Calculated properties

compound  symmetry  system  theory  remark  result
delafossite silver aluminate  R-3m  +0.75% [11-20] uniaxial strain  SevenNet-l3i5 (machine-learned potential)  -  total energy per atom referenced to zero strain 0.474 meV atom⁻¹; uniaxial stress (tension positive) 1.765 GPa
RuO4  C2/c  -1% biaxial strain in the (001) plane  PET-MAD-S 1.6+D3(BJ) (machine-learned potential)  -  total energy per atom referenced to zero strain 0.270 meV atom⁻¹; direction-averaged in-plane stress σip (positive for tension) -0.286 GPa
orthorhombic PbSnS2  Amm2  under biaxial strain of -1% in the (001) plane  DFT (LDA)  -  total energy per atom referenced to zero strain 2.250 meV atom⁻¹; direction-averaged in-plane stress σip (positive for tension) -1.504 GPa
A15 V3Sn  -  biaxially strained by -1.5% in the (111) plane, cell otherwise fixed  DFT (r2SCAN)  -  total energy per atom referenced to zero strain 8.113 meV atom⁻¹; direction-averaged in-plane stress σip (positive for tension) -5.824 GPa
tetragonal Mg2Mo4NiRh5  I4/mmm  under biaxial strain of +2% in the (001) plane  DFT (PBEsol)  doubtful  total energy per atom referenced to zero strain 11.62 meV atom⁻¹
rhombohedral CuInSn6  R-3  -3.6% [1-100] uniaxial strain, lateral dimensions fixed  DFT (LDA)  doubtful  total energy per atom referenced to zero strain 9.459 meV atom⁻¹
Ag4WO5  I4/m  +2% biaxial strain in the (001) plane, other dimensions held  PET-OMat-S (machine-learned potential)  -  total energy per atom referenced to zero strain 3.512 meV atom⁻¹; direction-averaged in-plane stress σip (positive for tension) 1.968 GPa
A15 V3Pt  -  biaxially strained by +2% in the (001) plane, cell otherwise fixed  MEAM (force field)  -  total energy per atom referenced to zero strain 16.04 meV atom⁻¹; direction-averaged in-plane stress σip (positive for tension) 8.677 GPa
Ba3In2O6  I4/mmm  -1.6% biaxial strain in the (001) plane  PET-OMat-S (machine-learned potential)  -  total energy per atom referenced to zero strain 5.673 meV atom⁻¹; direction-averaged in-plane stress σip (positive for tension) -3.220 GPa
orthorhombic ordered Sc3Te0.5Se0.5  Amm2  under biaxial strain of +2% in the (001) plane  hybrid DFT (HSE06)  -  total energy per atom referenced to zero strain 8.594 meV atom⁻¹; direction-averaged in-plane stress σip (positive for tension) 2.842 GPa
orthorhombic ordered Sn0.1Ge0.3Si0.6  Imm2  +0.75% [001]/[010] shear strain  MACE-MPA-0 (machine-learned potential)  -  total energy per atom referenced to zero strain 0.151 meV atom⁻¹; τ_shear 0.289 GPa
orthorhombic perovskite bismuth indate  Pna21  +1.6% [010] uniaxial strain, lateral dimensions fixed  DFT (PBEsol)  -  total energy per atom referenced to zero strain 1.636 meV atom⁻¹; uniaxial stress (tension positive) 2.745 GPa
orthorhombic ordered CuGa0.5Al0.5Se2  Aem2  under biaxial strain of +3.6% in the (001) plane  DFT (r2SCAN)  -  total energy per atom referenced to zero strain 13.06 meV atom⁻¹; direction-averaged in-plane stress σip (positive for tension) 2.572 GPa
MoMnAs  P-43m  +0.75% uniaxial strain along [110]  PET-OMat-S (machine-learned potential)  -  total energy per atom referenced to zero strain 0.414 meV atom⁻¹; uniaxial stress (tension positive) 1.145 GPa
Rh2CoPtAl4  R-3m  -2% biaxial strain in the (0001) plane  MACE-MPA-0 (machine-learned potential)  -  total energy per atom referenced to zero strain 12.44 meV atom⁻¹; direction-averaged in-plane stress σip (positive for tension) -7.615 GPa
cubic zirconium dodecaboride (ZrB12)  Fm-3m  under biaxial strain of +1.2% in the (111) plane  CHGNet 0.3.0 (machine-learned potential)  -  total energy per atom referenced to zero strain 2.417 meV atom⁻¹; direction-averaged in-plane stress σip (positive for tension) 3.618 GPa
orthorhombic-I zirconia  Pbca  under biaxial strain of -1.6% in the (001) plane  rigid-ion Morse (force field)  -  total energy per atom referenced to zero strain 9.279 meV atom⁻¹; direction-averaged in-plane stress σip (positive for tension) -8.220 GPa
15R-silicon carbide  -  +0.75% [11-20]/[1-100] shear strain  Tersoff (force field)  -  total energy per atom referenced to zero strain 0.379 meV atom⁻¹; τ_shear 1.604 GPa
orthorhombic Cd3CaO4  Cmmm  under biaxial strain of +1% in the (001) plane  PET-MAD-S 1.6 (machine-learned potential)  -  total energy per atom referenced to zero strain 1.806 meV atom⁻¹; direction-averaged in-plane stress σip (positive for tension) 2.150 GPa
C12H8AuN5O3  C2  +1.5% biaxial strain in the (001) plane, other dimensions held  r²SCAN+D4+SOC  -  total energy per atom referenced to zero strain 0.606 meV atom⁻¹; direction-averaged in-plane stress σip (positive for tension) 0.546 GPa
PtPd5As  P4/mmm  +1.5% biaxial strain in the (001) plane  MACE-MPA-0 (machine-learned potential)  -  total energy per atom referenced to zero strain 3.701 meV atom⁻¹; direction-averaged in-plane stress σip (positive for tension) 2.406 GPa
trigonal ordered Ge0.25Sn0.75S1.5Te0.5  P3m1  +3.38% [11-20]/[1-100] shear strain  rev-vdW-DF2  -  total energy per atom referenced to zero strain 1.582 meV atom⁻¹; τ_shear 0.649 GPa
hexagonal Nb6FeBi2  P-62m  under biaxial strain of -1.5% in the (11-20) plane  MACE-MPA-0 (machine-learned potential)  -  total energy per atom referenced to zero strain 4.881 meV atom⁻¹; direction-averaged in-plane stress σip (positive for tension) -2.751 GPa
monoclinic Ni2Fe  P2/m  +3.6% [010]/[001] shear strain  CHGNet 0.3.0 (machine-learned potential)  -  total energy per atom referenced to zero strain 1.443 meV atom⁻¹; τ_shear 1.200 GPa